Calculated properties

Within DD-PBE0 on HSE06 geometries, C on N's site next to O on N's site in BN [F-43m] (charge +1, spin 1/2, about C1 symmetry, nucleus: B with 3 N at 1.53 to 1.54 Å and 1 C at 1.72 Å, 1.72 Å from the atom with the most spin) is found to have an isotropic hyperfine parameter a for ¹¹B of 21.0 MHz, a dipolar hyperfine coupling T of ¹¹B (A∥ = a_iso + 2T) of 15.6 MHz, a CQ(¹¹B) of 1.04 MHz and a net spin within the atom's Voronoi cell of 0.137 electrons.